| crystal | case | functional | remark | result |
|---|---|---|---|---|
| InGaZnO4 in a low-density amorphous state at 5.24 g/cm³ | O atom (bonded to 1 In, 1 Ga and 2 Zn; 2.58 Å from the defect) at interstitial H (charge +1; as a hydroxyl; nearest metals Ga at 2.4 Å, Zn at 2.5 Å, In at 2.9 Å, Zn at 2.9 Å and Zn at 3.0 Å) | DFT-r2SCAN | such values missed their lab check; a learned potential made the glass; includes a lasting rearrangement of the glass | quadrupole coupling C_Q of ¹⁷O -2.42 MHz; field-gradient asymmetry η 0.41 |
| amorphous In-Ga-Zn oxide (In:Ga:Zn = 1:3:6) | O atom (bonded to 1 Ga and 2 Zn at 1.83 to 1.95 Å), defect-free, quenched sample 3 | DFT-r2SCAN | such values missed their lab check; a learned potential made the glass | quadrupole coupling C_Q of ¹⁷O 4.61 MHz; field-gradient asymmetry η 0.53 |
| non-crystalline In-Zn oxide of metal composition In:Zn = 1:5 | O atom (bonded to 1 In and 3 Zn; 3.01 Å from the defect) at an O vacancy holding one H (charge +1; as H on metal; the missing O was bonded to 4 Zn; nearest metals Zn at 2.0 Å, Zn at 2.1 Å, Zn at 2.2 Å, Zn at 2.6 Å and Zn at 3.6 Å) | DFT-r2SCAN | such values missed their lab check; a learned potential made the glass; includes a lasting rearrangement of the glass | quadrupole coupling C_Q of ¹⁷O -1.63 MHz; field-gradient asymmetry η 0.49 |
| non-crystalline Ga-Zn oxide of metal composition Ga:Zn = 1:5 | O atom (bonded to 1 Ga and 3 Zn at 1.88 to 2.04 Å), quenched, defect-free, sample ID 1 | DFT-r2SCAN | such values missed their lab check; a learned potential made the glass | quadrupole coupling C_Q of ¹⁷O 3.00 MHz; field-gradient asymmetry η 0.23 |
| amorphous 2:1:2 indium-gallium-zinc oxide | O atom (bonded to 3 In and 1 Zn; 2.61 Å from the defect) at an O vacancy holding one H (charge -1; as H on metal; the missing O was bonded to 3 In and 1 Ga; nearest metals Ga at 1.6 Å, In at 2.2 Å, In at 2.4 Å, In at 2.5 Å and Ga at 3.4 Å) | LAK on r2SCAN geometries | such values missed their lab check; a learned potential made the glass; the structure isn't a minimum in HSE06; it may ionize in a larger cell; metals trap two of the electrons, and in HSE06 such forms are almost never as stable as charge +1 | quadrupole coupling C_Q of ¹⁷O -1.37 MHz |
| amorphous Ga2O3 | O atom (bonded to 3 Ga; 3.37 Å from the defect) at an O vacancy holding one H (charge +1; as H on metal; the missing O was bonded to 3 Ga; nearest metals Ga at 1.8 Å, Ga at 2.0 Å, Ga at 2.3 Å, Ga at 3.1 Å and Ga at 3.2 Å) | HSE06 on r2SCAN geometries | such values missed their lab check; a learned potential made the glass | quadrupole coupling C_Q of ¹⁷O 6.60 MHz |
| amorphous 2:1:1 indium-gallium-zinc oxide | O atom (bonded to 3 In and 1 Zn; to 2 In and 1 Zn without the defect; 2.54 Å from the defect) at interstitial H (charge -1; as H on metal; nearest metals Zn at 1.6 Å, In at 2.0 Å, In at 2.4 Å, Zn at 2.8 Å and Ga at 3.7 Å) | DFT-r2SCAN | such values missed their lab check; a learned potential made the glass; usually not the lowest form at this charge; includes a lasting rearrangement of the glass | quadrupole coupling C_Q of ¹⁷O 3.36 MHz; field-gradient asymmetry η 0.65 |
| amorphous 1:1:4 indium-gallium-zinc oxide | O atom (bonded to 3 In and 1 Zn; 3.75 Å from the defect) at interstitial H (charge -1; as a hydroxyl; nearest metals Ga at 2.5 Å, In at 2.5 Å, In at 2.6 Å, In at 2.7 Å and Zn at 2.8 Å) | LAK on r2SCAN geometries | such values missed their lab check; a learned potential made the glass; it may ionize in a larger cell; metals trap two of the electrons, and in HSE06 such forms are almost never as stable as charge +1; includes a lasting rearrangement of the glass | quadrupole coupling C_Q of ¹⁷O -1.89 MHz |
| amorphous In2O3 | O atom (bonded to 4 In at 2.08 to 2.37 Å), defect-free, quenched sample 2 | r2SCAN with semicore states | such values missed their lab check; a learned potential made the glass | quadrupole coupling C_Q of ¹⁷O -2.75 MHz |
| amorphous 3:1:2 indium-gallium-zinc oxide | O atom (bonded to 1 In and 2 Ga; 2.67 Å from the defect) at an O vacancy (charge +2; the missing O was bonded to 2 In and 1 Ga; nearest metals In at 2.3 Å, In at 2.4 Å, Ga at 2.6 Å, Zn at 3.4 Å and Ga at 3.5 Å) | DFT-r2SCAN | such values missed their lab check; a learned potential made the glass | quadrupole coupling C_Q of ¹⁷O 3.27 MHz; field-gradient asymmetry η 0.66 |
| non-crystalline In-Zn oxide of metal composition In:Zn = 1:1 | O atom (bonded to 2 In and 1 Zn; 2.98 Å from the defect) at interstitial H (charge +1; as a hydroxyl; nearest metals In at 2.5 Å, In at 2.7 Å, In at 2.7 Å, Zn at 2.8 Å and Zn at 2.9 Å) | LAK on r2SCAN geometries | such values missed their lab check; a learned potential made the glass; includes a lasting rearrangement of the glass; the sign means little, as η is near 1 | quadrupole coupling C_Q of ¹⁷O 5.50 MHz |
| amorphous 5:1:3 indium-gallium-zinc oxide | O atom (bonded to 3 In and 1 Zn; 3.40 Å from the defect) at an O vacancy holding one H (charge -1; as H on metal; the missing O was bonded to 1 Ga and 2 Zn; nearest metals In at 1.6 Å, In at 1.8 Å, Zn at 1.9 Å, Zn at 3.5 Å and In at 3.6 Å) | LAK on r2SCAN geometries | such values missed their lab check; a learned potential made the glass; it may ionize in a larger cell; metals trap two of the electrons, and in HSE06 such forms are almost never as stable as charge +1 | quadrupole coupling C_Q of ¹⁷O 1.71 MHz |
| amorphous 2:2:1 indium-gallium-zinc oxide | O atom (bonded to 2 In, 1 Ga and 1 Zn at 1.84 to 2.35 Å), quenched, defect-free, sample ID 4 | LAK on r2SCAN geometries | such values missed their lab check; a learned potential made the glass | quadrupole coupling C_Q of ¹⁷O -1.33 MHz |
| amorphous In-Ga-Zn oxide (In:Ga:Zn = 4:1:1) | O atom (bonded to 2 In and 1 Zn at 1.93 to 2.08 Å), defect-free, quenched sample 1 | r2SCAN with semicore states | such values missed their lab check; a learned potential made the glass | quadrupole coupling C_Q of ¹⁷O 5.04 MHz |
| amorphous In-Ga-Zn oxide (In:Ga:Zn = 4:2:3) | O atom (bonded to 2 In and 1 Zn; 3.24 Å from the defect) at interstitial H (charge -1; as H on metal; nearest metals Zn at 1.6 Å, Zn at 2.0 Å, Ga at 2.5 Å, In at 3.2 Å and In at 3.2 Å) | DFT-r2SCAN | such values missed their lab check; a learned potential made the glass; usually not the lowest form at this charge | quadrupole coupling C_Q of ¹⁷O 5.71 MHz; field-gradient asymmetry η 0.46 |
| amorphous 10:1:1 indium-gallium-zinc oxide | O atom (bonded to 3 In and 1 Zn; 3.20 Å from the defect) at an O vacancy (charge +2; the missing O was bonded to 3 In; nearest metals In at 1.9 Å, In at 2.2 Å, In at 2.6 Å, In at 3.5 Å and In at 3.7 Å) | DFT-r2SCAN | such values missed their lab check; a learned potential made the glass; the structure isn't a minimum in HSE06; includes a lasting rearrangement of the glass | quadrupole coupling C_Q of ¹⁷O -2.97 MHz; field-gradient asymmetry η 0.76 |
| amorphous In-Ga-Zn oxide (In:Ga:Zn = 5:1:6) | O atom (bonded to 3 In and 1 Zn; 2.95 Å from the defect) at an O vacancy (charge 0; the missing O was bonded to 1 In and 3 Zn; nearest metals In at 1.5 Å, Zn at 1.8 Å, Zn at 1.9 Å, Zn at 2.6 Å and Zn at 3.0 Å) | HSE06 on r2SCAN geometries | such values missed their lab check; a learned potential made the glass | quadrupole coupling C_Q of ¹⁷O 2.97 MHz |
| amorphous 1:2:1 indium-gallium-zinc oxide | O atom (bonded to 1 Ga and 3 Zn; 2.84 Å from the defect) at an O vacancy holding one H (charge -1; as H on metal; the missing O was bonded to 1 In, 1 Ga and 1 Zn; nearest metals In at 2.0 Å, Zn at 2.1 Å, Ga at 2.6 Å, Ga at 3.2 Å and Zn at 3.5 Å) | LAK on r2SCAN geometries | such values missed their lab check; a learned potential made the glass; metals trap two of the electrons, and in HSE06 such forms are almost never as stable as charge +1; includes a lasting rearrangement of the glass | quadrupole coupling C_Q of ¹⁷O -1.08 MHz |
| amorphous 1:3:2 indium-gallium-zinc oxide | O atom (bonded to 1 In and 2 Ga; 3.15 Å from the defect) at an O vacancy holding two H (charge +2; as one H on metal and a hydroxyl; the missing O was bonded to 2 In and 1 Ga; nearest metals Ga at 1.9 Å, In at 2.1 Å, In at 2.2 Å, Ga at 3.2 Å and Ga at 3.2 Å) | HSE06 on r2SCAN geometries | such values missed their lab check; a learned potential made the glass | quadrupole coupling C_Q of ¹⁷O 5.77 MHz |
| amorphous Ga-Zn oxide (Ga:Zn = 5:1) | O atom (bonded to 1 Ga and 2 Zn; to 2 Ga and 2 Zn without the defect; 2.59 Å from the defect) at an O vacancy holding one H (charge -1; as H on metal; the missing O was bonded to 2 Ga and 2 Zn; nearest metals Ga at 1.4 Å, Ga at 1.7 Å, Ga at 2.1 Å, Ga at 3.0 Å and Ga at 3.6 Å) | LAK on r2SCAN geometries | such values missed their lab check; a learned potential made the glass; metals trap two of the electrons, and in HSE06 such forms are almost never as stable as charge +1 | quadrupole coupling C_Q of ¹⁷O 4.77 MHz |
| amorphous 1:1:2 indium-gallium-zinc oxide | O atom (bonded to 1 In and 3 Zn; 3.71 Å from the defect) at an O vacancy (charge +2; the missing O was bonded to 1 In and 3 Zn; nearest metals In at 2.1 Å, Zn at 2.3 Å, Zn at 2.5 Å, Zn at 2.8 Å and Ga at 3.4 Å) | HSE06 on r2SCAN geometries | such values missed their lab check; a learned potential made the glass | quadrupole coupling C_Q of ¹⁷O -2.08 MHz |
| non-crystalline In-Ga oxide of metal composition In:Ga = 1:5 | O atom (of a hydroxyl; neighbours Ga at 1.90 Å (which has 4 O), Ga at 1.93 Å (5 O); H at 0.997 Å; 1.0 Å from the defect) at an O vacancy holding two H (charge +2; as one H on metal and a hydroxyl; the missing O was bonded to 1 In and 3 Ga; nearest metals Ga at 1.9 Å, Ga at 2.2 Å, Ga at 2.3 Å, In at 2.5 Å and Ga at 3.6 Å) | HSE06 on r2SCAN geometries | such values missed their lab check; a learned potential made the glass | quadrupole coupling C_Q of ¹⁷O 7.05 MHz; field-gradient asymmetry η 0.47 |